First-principles data

- TaAsSeS(0001) surface [R3̄m, #166]: DFT (r2SCAN) surface energy γ 0.05 J/m2
- ZrSi2-type LuGe₂: DFT (r2SCAN) magnetic moment 0.00 Bohr magnetons per atom
- Na₂CoIrS₄(311) surface [C2/m, #12], spin-paired calculation: r2SCAN+rVV10 ionization energy 4.30 eV
- GaZrSbO6 [P312]: DFT (r2SCAN) hydrogenic donor binding energy 49.36 meV, aB* of a hydrogen-like donor 7.6 Å, effective static dielectric constant seen by a point charge 19.0
- CdTe, start: r²SCAN: GW (G0W0 from r2SCAN) computed Eg 1.80 eV [expt.: band gap 1.47 eV (300 K)]
- BaHF [P6̄2m, #189]: vdW-DF-cx crystallographic density Dx 4.84 g/cm^3, energy relative to the most stable decomposition products 7 meV per atom
- Cs₃MgH₅ [P4/mmm, #123]: DFT (r2SCAN) crystallographic density Dx 3.54 g/cm^3, energy relative to the most stable decomposition products 32 meV per atom, energy of cohesion 2.00 eV atom⁻¹
- Zn₂SnS₄ [I4̄, #82]: r2SCAN+rVV10 magnetic moment 0.00 Bohr magnetons per atom
- GaSb incorporating 40% AlSb and 10^19.33 zinc atoms per cm³, grown at 700 °C with anion share 0 under a hydrogen pressure of 10^−3 bar and subsequently heat-treated at 350 °C: VASP (PBEsol with hybrid band edges) acceptor transition level relative to the VBM 0.0198 eV, log10 of the solid solubility limit in atoms/cm³ 19.85
- Ba₂OsH₆ [Fm3̄m, #225]: DFT (r2SCAN) magnetic moment 0.00 Bohr magnetons per atom
- Ta₂N₂Se [P3̄m1, #164]: hybrid DFT (HSE06) computed Eg 0.00 eV
- Y(SH)S [P2₁/m, #11]: the study of doping limits (r2SCAN, against HSE06's band edges) n-type dopability limit below the conduction-band minimum (CBM) 1.21 eV, EF − EV at the p-type doping limit 0.41 eV
- Pt₂Pb [Fd3̄m, #227]: DFT (PBE) crystallographic density Dx 16.87 g/cm^3, energy relative to the most stable decomposition products 7 meV per atom, energy of cohesion 4.81 eV atom⁻¹, electronic density of states at the Fermi level N(EF) 0.48 per eV per atom
- Ca2HfZrSb2 [P-4m2], (001) surface: r2SCAN+rVV10 work function φ 2.40 eV
- Hf dissolved in Rh at 735 °C: DFT (PBEsol) solute–vacancy binding energy 0.128 eV, solute–vacancy exchange barrier 1.03 eV, relaxation volume of the solute 5.49 Å3
- PdAgH [P4/mmm, #123]: DFT (r2SCAN) magnetic moment 0.00 Bohr magnetons per atom
- NdNi₂SnSb(100) surface [P4/nmm, #129]: learned potential, on a structure that it relaxed and DFT didn't ΔE_ads of H* (MLFF energy, MLFF-optimised geometry) -0.72 eV, MLIP adsorption energy of CH₃ (MLIP-relaxed structure) 0.17 eV, MLP-predicted Ead of H minus that of CH₃ on the MLP-relaxed structure -0.89 eV
- ThNiSb [F-43m], (111) surface, no spin: DFT (r2SCAN) surface energy γ 1.21 J/m2
- YPd₂Al₃ [P6/mmm, #191]: DFT (r2SCAN) magnetic moment 0.00 Bohr magnetons per atom
- KBICl₃ [Cm, #8]: r2SCAN+rVV10 magnetic moment 0.00 Bohr magnetons per atom
- Ta₂TcRhAs₂ [P2₁/m, #11]: DFT (PBEsol) crystallographic density Dx 13.01 g/cm^3, electronic density of states at the Fermi level N(EF) 0.37 per eV per atom
- V₃CrB₄(001) surface [Amm2, #38]: DFT (r2SCAN) dissociative adsorption barrier of gas-phase H₂O (r2SCAN) 0.00 eV, r2SCAN H₂O* dissociation barrier 0.17 eV, transition-state energy ETS for dissociative adsorption of H₂O (r²SCAN) -0.71 eV, ΔE_ads of undissociated H₂O at the r²SCAN level -0.88 eV, r2SCAN final-state (FS) energy of H₂O split into neighbouring adsorbates -2.80 eV
- NaOH [Cmc21]: r2SCAN+rVV10 crystallographic density Dx 2.31 g/cm^3, energy relative to the most stable decomposition products -142 meV per atom [expt.: NaOH (Cmcm): density 2.03 g/cm³]
- Tl₇Sm₆InSe₁₄ [R3̄, #148]: r2SCAN+rVV10 (remark: 4f levels left out) computed Eg 0.75 eV
- AlSb doped to 10^20.4 cm⁻³ with mercury and grown at 900 °C with the anion chemical potential a fraction 0.95 of the way from the anion-poor to the anion-rich limit: VASP (PBEsol) log₁₀ of the hole density in cm⁻³ 20.39, supersaturation in energy terms 0.203 eV
- DyLuS₃(001) surface [Pnma, #62]: DFT (r2SCAN) surface energy γ 0.87 J/m2
- CaNd₂Pd₂ [R3̄, #148]: DFT (r2SCAN) formation energy from the elements -0.66 eV atom⁻¹
- ScCu4Al6Si2 [Immm]: DFT (r2SCAN) magnetic moment 0.00 Bohr magnetons per atom
- PdPtBe₂ [Fm3̄m, #225]: DFT (PBE) crystallographic density Dx 11.62 g/cm^3, energy relative to the most stable decomposition products -19 meV per atom, energy of cohesion 4.85 eV atom⁻¹, electronic density of states at the Fermi level N(EF) 0.36 per eV per atom
- TlOCl(001) surface [Pmmn, #59]: DD-RSH-CAM, with the vacuum from r2SCAN+rVV10 IP (DD-RSH-CAM) 9.07 eV, DD-RSH-CAM electron affinity 6.11 eV
- β-PdZn(101) surface [P4/mmm, #123], sites: 2: RPA, on RPBE's structures hydrogen adsorption energy in the random phase approximation -0.23 eV
- crystal of silicon grown at 900 °C with gallium impurities at a density of 10^19.63 cm⁻³: VASP (PBEsol) log₁₀ of the hole density in cm⁻³ 19.63, acceptor transition level relative to the VBM 0.0362 eV, supersaturation in energy terms -0.0739 eV